Computed values

We ran r2SCAN meta-GGA on SbAs3S4Te2 (space group #8) (lattice fixed to that of SbGa3S4Te2) and found that its hole mass (harmonic mean over directions) is 0.799 m_e.

We ran DFT (PBEsol) on ZnCd2Pb2Se5 (space group #8) and found that its hole mass (harmonic mean over directions) is 0.334 m_e.

When Bi2GeO5 (space group #36) is calculated with r2SCAN meta-GGA, the hole mass (harmonic mean over directions) is 1.512 m_e.

We ran r2SCAN+D3(BJ) on C4H6N2S2Sn (space group #59) (pressure: 4 GPa) and found that its hole mass (harmonic mean over directions) is 2.107 m_e.